First-principles data

| crystal | space group | theory | result |
|---|---|---|---|
| CsMgI3 | P63/mmc | r2SCAN+rVV10 | average Bader volume of Cs 41.4 Å^3; average Bader volume of Mg 6.4 Å^3; average Bader volume of I 50.8 Å^3 |
| NaAuBr4·2H2O | Pnma | r2SCAN+rVV10 | average Bader volume of Na 9.0 Å^3; average Bader volume of Au 21.4 Å^3; average Bader volume of O 18.8 Å^3; average Bader volume of H 2.6 Å^3; average Bader volume of Br 34.1 Å^3 |
| Y4BiAsTe2 | P2/m | r2SCAN+rVV10 | average Bader volume of Y 16.9 Å^3; average Bader volume of Bi 41.8 Å^3; average Bader volume of As 35.5 Å^3; average Bader volume of Te 41.3 Å^3 |
| Nb2Cu3Zn | P6_3/mmc | r2SCAN meta-GGA | average Bader volume of Nb 15.8 Å^3; average Bader volume of Cu 13.0 Å^3; average Bader volume of Zn 12.9 Å^3 |
| C24H26N4O14 | P-1 | r2SCAN+rVV10 | average Bader volume of C 8.6 Å^3; average Bader volume of H 4.7 Å^3; average Bader volume of O 16.8 Å^3; average Bader volume of N 10.1 Å^3 |
| Sr4Fe3IrSi4 | Pm | r2SCAN+rVV10 | average Bader volume of Sr 25.3 Å^3; average Bader volume of Fe 13.9 Å^3; average Bader volume of Ir 24.4 Å^3; average Bader volume of Si 29.5 Å^3 |
| RbK2Bi | Fm-3m | r2SCAN+rVV10 | average Bader volume of Rb 33.0 Å^3; average Bader volume of K 24.6 Å^3; average Bader volume of Bi 76.7 Å^3 |
| Sc2ZrZnN | P4/mmm | r2SCAN meta-GGA | average Bader volume of Sc 11.8 Å^3; average Bader volume of Zr 17.3 Å^3; average Bader volume of Zn 30.4 Å^3; average Bader volume of N 13.5 Å^3 |
| CuSe2 | C2/m | r2SCAN meta-GGA | average Bader volume of Cu 12.7 Å^3; average Bader volume of Se 24.4 Å^3 |
| MgTiPt2Bi2 | I-42d | r2SCAN meta-GGA | average Bader volume of Mg 6.5 Å^3; average Bader volume of Ti 11.7 Å^3; average Bader volume of Pt 28.4 Å^3; average Bader volume of Bi 27.9 Å^3 |
| Sc12Co6Si | Im-3 | r2SCAN meta-GGA | average Bader volume of Sc 13.6 Å^3; average Bader volume of Co 23.4 Å^3; average Bader volume of Si 37.3 Å^3 |
| Zr8Co2IrCu | C222 | r2SCAN meta-GGA | average Bader volume of Zr 18.3 Å^3; average Bader volume of Co 19.4 Å^3; average Bader volume of Ir 25.4 Å^3; average Bader volume of Cu 19.3 Å^3 |
| Hf2Ti3As2 | C2/m | r2SCAN meta-GGA | average Bader volume of Hf 18.2 Å^3; average Bader volume of Ti 13.7 Å^3; average Bader volume of As 23.1 Å^3 |
| Mn2SiB2 | Cmmm | r2SCAN meta-GGA | average Bader volume of Mn 9.1 Å^3; average Bader volume of Si 11.0 Å^3; average Bader volume of B 8.1 Å^3 |
| Rh2AgB | R-3m | r2SCAN meta-GGA | average Bader volume of Rh 14.9 Å^3; average Bader volume of Ag 16.3 Å^3; average Bader volume of B 5.9 Å^3 |
| Ba2GaAsN | P2_1/m | r2SCAN+rVV10 | average Bader volume of Ba 28.3 Å^3; average Bader volume of Ga 18.7 Å^3; average Bader volume of As 36.4 Å^3; average Bader volume of N 18.1 Å^3 |